Calculated properties

| Crystal | Symmetry | Case | Method | Remark | Smallest nearest-neighbour separation between silicon atoms [Å] | Closest Si···Co contact [Å] | Smallest nearest-neighbour separation between cobalt atoms [Å] |
|---|---|---|---|---|---|---|---|
| Co2Si | Pnma | randomly distributed Si vacancies, 19% of Si sites or 6.2 defects per 100 total sites, initial magnetic moments parallel | DFT-PBEsol | not fully relaxed | 2.83 | 2.20 | 2.24 |